Bi2Zn2Ba2O [P63/mmc, hexagonal] / r2SCAN+rVV10 / rms displacement along one axis at 0 K (Ba): 0.040 Å / rms displacement along one axis at 0 K (Zn): 0.047 Å / rms displacement along one axis at 0 K (Bi): 0.035 Å / rms displacement along one axis at 0 K (O): 0.063 Å
CuCo2As2O8 [P-1, triclinic] / r2SCAN+U / rms displacement along one axis at 0 K (Cu): 0.042 Å / rms displacement along one axis at 0 K (Co): 0.043 Å / rms displacement along one axis at 0 K (As): 0.035 Å / rms displacement along one axis at 0 K (O): 0.058 Å
Ru7Co [P-6m2, hexagonal] / r2SCAN meta-GGA / rms displacement along one axis at 0 K (Co): 0.038 Å / rms displacement along one axis at 0 K (Ru): 0.030 Å
ZnGd2O4 [C2/m, monoclinic] / r2SCAN meta-GGA / rms displacement along one axis at 0 K (Gd): 0.031 Å / rms displacement along one axis at 0 K (Zn): 0.052 Å / rms displacement along one axis at 0 K (O): 0.057 Å
copper germanate [R-3, rhombohedral] / r2SCAN meta-GGA / rms displacement along one axis at 0 K (Cu): 0.042 Å / rms displacement along one axis at 0 K (Ge): 0.037 Å / rms displacement along one axis at 0 K (O): 0.060 Å
MgCa2F6 [P42/mnm, tetragonal] / r2SCAN meta-GGA / rms displacement along one axis at 0 K (Ca): 0.050 Å / rms displacement along one axis at 0 K (Mg): 0.052 Å / rms displacement along one axis at 0 K (F): 0.067 Å
CoK2O2 [P21/c, monoclinic] / r2SCAN+U / rms displacement along one axis at 0 K (K): 0.062 Å / rms displacement along one axis at 0 K (Co): 0.049 Å / rms displacement along one axis at 0 K (O): 0.070 Å
ZnRh2YCa [Imm2, orthorhombic] / r2SCAN meta-GGA / rms displacement along one axis at 0 K (Ca): 0.051 Å / rms displacement along one axis at 0 K (Y): 0.042 Å / rms displacement along one axis at 0 K (Rh): 0.041 Å / rms displacement along one axis at 0 K (Zn): 0.046 Å
Sn2HgMgP4 [I-4, tetragonal] / r2SCAN+rVV10 / rms displacement along one axis at 0 K (Mg): 0.060 Å / rms displacement along one axis at 0 K (Hg): 0.043 Å / rms displacement along one axis at 0 K (Sn): 0.039 Å / rms displacement along one axis at 0 K (P): 0.051 Å
FeAuO4 [I41md] / r2SCAN+U / rms displacement along one axis at 0 K (Fe): 0.038 Å / rms displacement along one axis at 0 K (Au): 0.024 Å / rms displacement along one axis at 0 K (O): 0.056 Å
NaMnCrF6 [P321] / r2SCAN+U / rms displacement along one axis at 0 K (Na): 0.064 Å / rms displacement along one axis at 0 K (Mn): 0.046 Å / rms displacement along one axis at 0 K (Cr): 0.042 Å / rms displacement along one axis at 0 K (F): 0.065 Å
huntite-type yttrium gallium borate / r2SCAN meta-GGA / rms displacement along one axis at 0 K (Y): 0.038 Å / rms displacement along one axis at 0 K (Ga): 0.036 Å / rms displacement along one axis at 0 K (B): 0.050 Å / rms displacement along one axis at 0 K (O): 0.055 Å